First-principles data

* Re3Ge7 (rhenium germanide) (Cmcm, #63), (010) surface plane: r2SCAN ΔE_ads of undissociated H2O at the r²SCAN level -0.22 eV
* Ti2HgC (titanium mercury carbide) (P-3m1, #164), (0001) surface plane: r2SCAN ΔE_ads of undissociated H2O at the r²SCAN level -0.25 eV
* CaCoPt5Sb (calcium cobalt platinum antimonide) (P4/mmm, #123), (112) surface plane: r2SCAN ΔE_ads of undissociated H2O at the r²SCAN level -0.81 eV
* Co3Ir4Al intermetallic (P4/mmm, #123), (112) surface plane: r2SCAN ΔE_ads of undissociated H2O at the r²SCAN level -0.50 eV
* GdNi4Al intermetallic (Cmmm, #65), (110) surface plane: r2SCAN ΔE_ads of undissociated H2O at the r²SCAN level -0.82 eV
* CrPt4Ga2 intermetallic (Pnma, #62), (001) surface plane: r2SCAN ΔE_ads of undissociated H2O at the r²SCAN level -0.43 eV
* Ni2Ga3 (P-3m1), (01-11) surface: r2SCAN ΔE_ads of undissociated H2O at the r²SCAN level -0.47 eV
* Mo3OsPt2 (Pmma), (001) surface: r2SCAN ΔE_ads of undissociated H2O at the r²SCAN level -0.59 eV
* ReB2-type ruthenium diboride, (10-10) surface plane: r2SCAN ΔE_ads of undissociated H2O at the r²SCAN level -0.65 eV
* Hf3Pb2C2 (hafnium lead carbide) (P-3m1, #164), (0001) surface plane: r2SCAN ΔE_ads of undissociated H2O at the r²SCAN level -0.09 eV
* Sr6Ge2V3O16 (I4/mmm, #139), (001) surface plane: r2SCAN ΔE_ads of undissociated H2O at the r²SCAN level -0.82 eV
* ScNiB3 (scandium nickel boride) (R-3m, #166), (0001) surface plane: r2SCAN ΔE_ads of undissociated H2O at the r²SCAN level -0.41 eV
* Hf3C2Sb2 (R-3m), (0001) surface: r2SCAN ΔE_ads of undissociated H2O at the r²SCAN level -0.09 eV
* Bi5LaSe4S4 (R-3m, #166), (0001) surface plane: r2SCAN ΔE_ads of undissociated H2O at the r²SCAN level -0.67 eV
* Hf18Si11N22 (P-62m), (0001) surface: r2SCAN ΔE_ads of undissociated H2O at the r²SCAN level -0.17 eV
* Sr3Ir2O7 (C2/c), (100) surface: r2SCAN ΔE_ads of undissociated H2O at the r²SCAN level -0.95 eV
* Ge9Sb2 (Pmma, #51), (001) surface plane: r2SCAN ΔE_ads of undissociated H2O at the r²SCAN level -0.35 eV
* Co2MnN3 (cobalt manganese nitride) (Imm2, #44), (010) surface plane: r2SCAN ΔE_ads of undissociated H2O at the r²SCAN level -0.95 eV
* Ta2WAu intermetallic (P4/mmm, #123), (001) surface plane: r2SCAN ΔE_ads of undissociated H2O at the r²SCAN level -0.79 eV
* Ga9Ge2SiBiAs5 (Cm, #8), (100) surface plane: r2SCAN ΔE_ads of undissociated H2O at the r²SCAN level -0.67 eV
* Ir2Au2Be3 intermetallic (I4/mmm, #139), (001) surface plane: r2SCAN ΔE_ads of undissociated H2O at the r²SCAN level -0.31 eV
* Ti2AgN (titanium silver nitride) (P-3m1, #164), (0001) surface plane: r2SCAN ΔE_ads of undissociated H2O at the r²SCAN level -0.29 eV
* Ta6Au2C3 (tantalum gold carbide) (R-3m, #166), (0001) surface plane: r2SCAN ΔE_ads of undissociated H2O at the r²SCAN level -0.25 eV
* V4SiC3 (P63/mmc, #194), (10-10) surface plane: r2SCAN ΔE_ads of undissociated H2O at the r²SCAN level -0.74 eV
* NaY2Rh2O7 (sodium yttrium rhodium oxide) (Cmc21, #36), (100) surface plane: r2SCAN ΔE_ads of undissociated H2O at the r²SCAN level -0.79 eV
* RhIrPt (P-3m1), (0001) surface: r2SCAN ΔE_ads of undissociated H2O at the r²SCAN level -0.26 eV
* Ti13Sn8N7 (R3m), (0001) surface: r2SCAN ΔE_ads of undissociated H2O at the r²SCAN level -0.10 eV
* Pd19Tl5 intermetallic (Pmm2, #25), (001) surface plane: r2SCAN ΔE_ads of undissociated H2O at the r²SCAN level -0.45 eV
* MgPt3TlSb (magnesium platinum thallium antimonide) (P63/mmc, #194), (0001) surface plane: r2SCAN ΔE_ads of undissociated H2O at the r²SCAN level -0.91 eV
* La3PbSb4Se4S8 (P1, #1), (100) surface plane: r2SCAN ΔE_ads of undissociated H2O at the r²SCAN level -0.85 eV
* Cu3Ga4Se8 (P-4), (102) surface: r2SCAN ΔE_ads of undissociated H2O at the r²SCAN level -1.00 eV
* chalcopyrite magnesium silicon arsenide, (110) surface plane: r2SCAN ΔE_ads of undissociated H2O at the r²SCAN level -1.37 eV